{"compound": "KScZr2O6", "space_group": "Amm2, orthorhombic", "method": "r²SCAN", "CBM effective mass [m₀]": 1.63}
{"compound": "defect chalcopyrite HgGa2S4", "space_group": "I-4, tetragonal", "system": "uniaxial strain ε = +1% along [001]", "method": "PBEsol", "CBM effective mass [m₀]": 0.18}
{"compound": "CdZnNb2S7", "space_group": "C2", "system": "-1.5% biaxial strain in the (001) plane", "method": "optB88-vdW", "remark": "doubtful", "CBM effective mass [m₀]": 1.35}
{"compound": "N-phase NaNbO3", "system": "+1.5% axial strain along [0001] at fixed cross-section", "method": "PBE", "CBM effective mass [m₀]": 1.02}